Computed values

[transition-state theory on RPBE//r2SCAN+rVV10] SiO2(101) surface (α-cristobalite) bearing 4.9 OH/nm² as single silanols, reaction O-Sb(OEt)2* + H2O → O-Sb(OH)(OEt)* + EtOH (co-reactant's ligand exchange; following O-H* + Sb(OEt)3 → O-Sb(OEt)2* + EtOH; the grafted Sb is bonded to one O of the surface), periodic surface cell, 1.63 nm² (remark: r2SCAN+rVV10 missed its lab check on barriers): log10 r (r in s⁻¹ per free site), from the gas phase at 1 Torr and 100 °C = -5.1, log10 r (r in s⁻¹ per free site), from the gas phase at 1 Torr and 200 °C = -3.7, log10 r (r in s⁻¹ per free site), from the gas phase at 1 Torr and 300 °C = -2.7, log10 r (r in s⁻¹ per free site), from the gas phase at 1 Torr and 400 °C = -2.0, common logarithm of the rate constant in s⁻¹ for the adsorbed reactant to cross the barrier at 100 °C = 2.4, common logarithm of the rate constant in s⁻¹ for the adsorbed reactant to cross the barrier at 200 °C = 4.6